Relaxed structures from a DFT study of the aqueous cleavage of the Si-O bond of SiF3-OB(OH)3⁻ (a cluster model of borosilicate glass) by HF with H3O⁺; 3 further explicit waters, its parts already together

They can include metastable forms and fragments. Learned potentials proposed many of the starting structures.

An intermediate (1 B, 4 F, 13 H, 8 O and 1 Si atoms, singlet), relaxed in B3LYP-D4 in a continuum of water:
27
pbc="F F F"
O -0.434 1.604 -0.585
B -0.961 0.574 0.252
O -1.079 -0.704 -0.558
O -2.185 0.921 0.865
O 0.139 0.183 1.315
Si 0.174 -1.006 2.548
F -0.07 -0.599 4.105
F 1.815 -0.73 2.723
F -1.473 -1.252 2.354
F 0.458 -2.566 2.177
O 1.914 1.076 -1.815
O -2.892 -0.641 -2.412
O 1.123 -1.515 -1.581
O 2.355 1.35 0.858
H -0.526 2.482 -0.188
H -0.203 -1.055 -0.966
H -2.463 0.238 1.494
H 1.016 1.384 -1.532
H 1.564 -0.647 -1.757
H 1.047 0.66 1.131
H -1.796 -0.669 -1.276
H -3.163 0.271 -2.61
H -3.708 -1.087 -2.134
H 2.154 1.584 -2.604
H 1.674 -1.957 -0.915
H 3.061 0.8 1.233
H 2.462 1.299 -0.121
